Simulation summary

Compound; Symmetry; Functional; B0 [GPa]
CoCu3Ga6; P3m1, no. 156; DFT (r2SCAN); 117